Calculated properties

| Formula | Space group | Theory | Imaginary dielectric function ε_2 (interband only) at 0.5 eV | Imaginary dielectric function ε_2 (interband only) at 0.75 eV | Imaginary dielectric function ε_2 (interband only) at 1 eV | Imaginary dielectric function ε_2 (interband only) at 1.25 eV | Imaginary dielectric function ε_2 (interband only) at 1.5 eV | Imaginary dielectric function ε_2 (interband only) at 2 eV |
|---|---|---|---|---|---|---|---|---|
| Cu1 N2 Zr4 | Cmcm, #63 | r²SCAN | 44 | 37 | 30 | 27 | 22 | 18 |